Calculated properties

Compound	System	Theory	Remark	Unrelaxed removal energy of neutral Si (all atoms fixed) [eV]
bare Si(111), with adatoms and rest atoms (2×2)	recoil ejection of Si from the surface, kick along the outward normal to the Si atom, which has 3 Si-Si bonds to the surface and lies 0.70 Å below the highest atom, 1.54 nm² cell at 0 K	PBEsol on r²SCAN geometries	the same calculation in r2SCAN missed its lab check on differences between elements' cohesive energies	6.74